DFT results

- initially bare monoclinic HfO2(-111), then modified (O replaced by S: 6.9 per nm²), recoil ejection of Hf from the surface, kick along the outward normal to the Hf atom, which has 5 Hf-S bonds to the surface and lies 1.21 Å below the highest atom, 1.31 nm² cell at 0 K, one trajectory after a recoil of 16.09 eV: r2SCAN molecular dynamics angle of its flight from the normal (as the HfS3 comes clear) 21 degrees, kinetic energy of its lateral motion (as the HfS3 comes clear) 0.15 eV, kinetic energy of its rotation and vibration (as the HfS3 comes clear) 1.44 eV, kinetic energy of the slab (as the HfS3 comes clear) 0.58 eV, largest displacement in the slab (as the HfS3 comes clear) 0.71 Å
- initially adsorbate-free Cu(111) slab with H added at an areal density of 6.1 nm⁻², recoil ejection of CuH from the surface, whole CuH group kicked away from the surface along its normal, ligands shared with neighbours included, 9 Cu-Cu, 1 Cu-H and 2 H-Cu surface bonds, Cu 0.94 Å below the topmost atom, 0.66 nm² slab cell at 0 K, single trajectory, 5.365 eV recoil: r2SCAN molecular dynamics angle of its flight from the normal (as the Cu comes clear) 7 degrees, kinetic energy of its lateral motion (as the Cu comes clear) 0.01 eV, kinetic energy of the slab (as the Cu comes clear) 0.17 eV, largest displacement in the slab (as the Cu comes clear) 0.36 Å
- amorphous InGaZnO₄ bearing OH, reconstructed and then loaded with 3.4 HCl per square nanometre, recoil ejection of ZnCl from the surface, ZnCl launched as a whole with 5.227 eV along the outward normal, its Zn having 2 bonds to surface O and lying 1.08 Å below the outermost atom, 1.16 nm² surface cell, T = 0 K, single trajectory: r2SCAN molecular dynamics (remark: may be off, as the trajectory didn't conserve energy well; a learned potential made the glass) angle of its flight from the normal (as the ZnCl(OH) comes clear) 43 degrees, kinetic energy of its lateral motion (as the ZnCl(OH) comes clear) 0.35 eV, kinetic energy of its rotation and vibration (as the ZnCl(OH) comes clear) 0.57 eV, kinetic energy of the slab (as the ZnCl(OH) comes clear) 0.49 eV, largest displacement in the slab (as the ZnCl(OH) comes clear) 0.68 Å
- initially bare Mo(110), then modified (added H: 7.2 per nm²), recoil ejection of MoH from the surface, kick along the outward normal to the group MoH as a whole with ligands that it shared with its neighbours, which has 10 Mo-Mo, 1 Mo-H and 2 H-Mo bonds to the surface and whose Mo lies 1.11 Å below the highest atom, 0.84 nm² cell at 0 K, one trajectory after a recoil of 8.089 eV: r2SCAN molecular dynamics angle of its flight from the normal (as the Mo comes clear) 2 degrees, kinetic energy of its lateral motion (as the Mo comes clear) 0.00 eV, kinetic energy of the slab (as the Mo comes clear) 0.30 eV, largest displacement in the slab (as the Mo comes clear) 0.34 Å
- free-OH-terminated a-SiO₂, reconstructed, then dosed with HCl at 2.8 nm⁻², recoil ejection of H from the surface, kick along the outward normal to the H atom and not to its ligands, which has 1 H-Cl bond to the surface or its ligands and lies 0.90 Å below the highest atom, 1.45 nm² cell at 0 K, one trajectory after a recoil of 4.935 eV: r2SCAN molecular dynamics (remark: a learned potential made the glass) angle of its flight from the normal (as the H comes clear) 37 degrees, kinetic energy of its lateral motion (as the H comes clear) 0.09 eV, kinetic energy of the slab (as the H comes clear) 0.12 eV, largest displacement in the slab (as the H comes clear) 0.11 Å